First-principles data

a 3-layer stack of InSe in AbbA BccB AbbA stacking, sites lettered from the bottom, anions in capitals, doped by two symmetric gates, carriers at 300 K, atoms held fixed / r²SCAN+rVV10 (remark: not checked against measurements) / fraction of carriers in layer 1 from the bottom at a hole density of 0.3×10¹³ cm⁻² 0.26 / fraction of carriers in layer 2 from the bottom at a hole density of 0.3×10¹³ cm⁻² 0.48 / fraction of carriers in layer 3 from the bottom at a hole density of 0.3×10¹³ cm⁻² 0.26 / layer-resolved carrier fraction (layer 1 from the bottom, n_e = 0.3×10¹³ cm⁻²) 0.30 / layer-resolved carrier fraction (layer 2 from the bottom, n_e = 0.3×10¹³ cm⁻²) 0.41 / layer-resolved carrier fraction (layer 3 from the bottom, n_e = 0.3×10¹³ cm⁻²) 0.30
van der Waals stack of 3 WSe2 monolayers in an AbA–CaC–AbA arrangement, planes listed from the bottom, A/B/C for anions, doped via symmetric top and back gates, Fermi-Dirac smearing of 300 K, atomic coordinates frozen / rev-vdW-DF2 (remark: not checked against measurements) / fraction of carriers in layer 1 from the bottom at a hole density of 0.3×10¹³ cm⁻² 0.22 / fraction of carriers in layer 2 from the bottom at a hole density of 0.3×10¹³ cm⁻² 0.56 / fraction of carriers in layer 3 from the bottom at a hole density of 0.3×10¹³ cm⁻² 0.22 / layer-resolved carrier fraction (layer 1 from the bottom, n_e = 0.3×10¹³ cm⁻²) 0.23 / layer-resolved carrier fraction (layer 2 from the bottom, n_e = 0.3×10¹³ cm⁻²) 0.53 / layer-resolved carrier fraction (layer 3 from the bottom, n_e = 0.3×10¹³ cm⁻²) 0.23
AbA/BcB/CaC-stacked 3-layer MoSe2, planes listed from the bottom, A/B/C for anions, doped via symmetric top and back gates, Fermi-Dirac smearing of 300 K, atomic coordinates frozen / r²SCAN+rVV10 (remark: not checked against measurements) / fraction of carriers in layer 1 from the bottom at a hole density of 0.3×10¹³ cm⁻² 0.15 / fraction of carriers in layer 2 from the bottom at a hole density of 0.3×10¹³ cm⁻² 0.57 / fraction of carriers in layer 3 from the bottom at a hole density of 0.3×10¹³ cm⁻² 0.28 / layer-resolved carrier fraction (layer 1 from the bottom, n_e = 0.3×10¹³ cm⁻²) 0.41 / layer-resolved carrier fraction (layer 2 from the bottom, n_e = 0.3×10¹³ cm⁻²) 0.43 / layer-resolved carrier fraction (layer 3 from the bottom, n_e = 0.3×10¹³ cm⁻²) 0.16
3-layer stack of BN in Ab Bc Ca stacking, planes listed from the bottom, A/B/C for anions, doped via symmetric top and back gates, Fermi-Dirac smearing of 300 K, atomic coordinates frozen / DFT (LDA) (remark: not checked against measurements) / fraction of carriers in layer 1 from the bottom at a hole density of 0.3×10¹³ cm⁻² 0.90 / fraction of carriers in layer 2 from the bottom at a hole density of 0.3×10¹³ cm⁻² 0.10 / fraction of carriers in layer 3 from the bottom at a hole density of 0.3×10¹³ cm⁻² 0.01